HSE06+BSE predicts that Sr3CaO4 (Pm-3m) (+0.5% uniaxial strain along [001]) has a refractive index at 589 nm with excitons of 2.042.
DFT-HSE06 gives ZnSnO3 (R3c) (on the lattice of CdSnO3) a calculated band gap of 2.30 eV. As measured, unstrained ZnSnO3 (R3c) has a band gap of 3.4 eV.
DFT-PBEsol predicts that Nb8Pd (I4/mmm) (remark: without LO-TO splitting) has a highest zone-center phonon of 229 cm⁻¹.
PET-OMAD-S (machine-learned potential) predicts that MoRu3 (Pmm2) has an energy relative to the P63/mmc structure of 42.59 meV/atom.
DFT-r2SCAN gives CaAl2TiO6 (R-3) a formation energy of -3.30 eV per atom.
BEEF-vdW predicts that GaSbSeTe2 (C2/m) has a formation energy of -0.26 eV per atom.
DFT-r2SCAN predicts that Ga5NP4 (I-4) has a density of 4.463 g/cm³, a mean distance to the nearest neighbour of 2.166 Å, a lattice constant a of 8.298 Å, a lattice constant c of 5.257 Å and a mean distance from the Ga site to its first shell of neighbours of 2.166 Å.
DFT (LDA) predicts that ZrHf2Se4Te2 (P3m1) (in the unit cell of ZrPt2Se4Te2) has a density of states within about 0.2 eV of the Fermi level of 0.249 states/eV per atom.
DFT-PBEsol predicts that Zr3CN (R-3) has a phonon-limited resistivity at 300 K of 81.7 μΩ cm.
SevenNet-l3i5 (machine-learned potential) predicts that KRb3Br4F4 (Amm2) has an elastic Debye temperature of 156.6 K.
DFT-PBEsol predicts that Ca2V2O7 (P-1) (under biaxial strain of +2% in the (001) plane, other dimensions fixed) has a lowest optical phonon at the zone centre (negative if imaginary) of 63.55 cm⁻¹, a mean electronic relative permittivity of 3.995 and a long-wavelength refractive index (mean over directions) of 1.999.
DFT-r2SCAN gives delafossite CuAlO2 (R-3m) a calculated smallest direct gap of 2.870 eV.
DFT-PBEsol gives Ba2CaZnO4 (Cmmm) a volume of 17.1 Å³ per atom.
PBE0 predicts that MgY2SiO6 (R-3) has a volume of 10.2 Å³ per atom.
PBEsol+DMFT gives A15 Mo3Sn (biaxial ε_∥ = +0.8%, (110) plane) a calculated band gap of 0.00 eV.
PET-OMat-S (machine-learned potential) gives Mg3AuAl3Si2 (P-62m) a shear modulus (Hill average) of 38.29 GPa, a Young's modulus (Hill average) of 98.80 GPa, an elastic constant C11 of 134.3 GPa, an elastic constant C12 of 56.40 GPa, an elastic constant C13 of 48.01 GPa and an elastic constant C33 of 133.2 GPa.